Calculated properties

1. nickel nitride in No. 221: PBEsol+DMFT at 600 K with a fixed double counting, paramagnetic DMFT gap in the paramagnetic phase 0.0 eV, DFT+DMFT mass enhancement factor 2.17, coefficient of the T-linear electronic heat capacity per formula unit in DMFT 24.3 mJ/(mol K²), largest equal-time local moment along one axis in DMFT 1.09 μ_B, largest persistent on-site moment along one axis in the paramagnetic DMFT solution 0.36 μ_B [expt.: Ni3N (P6322): band gap 0 eV (metallic, no gap)]
2. Pt4Si in No. 57, (001) facet: r2SCAN E_surf 1.29 J/m^2
3. FeCoAl2 in P4/mmm, (111) surface: r2SCAN E_surf 2.06 J/m^2
4. Fe5ZrSi3 in No. 11: r2SCAN ρ 6.55 g cm⁻³, decomposition energy ΔEd (compound minus competing phases) 16 meV per atom, crystal binding energy relative to isolated atoms 5.17 eV atom⁻¹, total density of states (TDOS) at EF 0.45 per eV per atom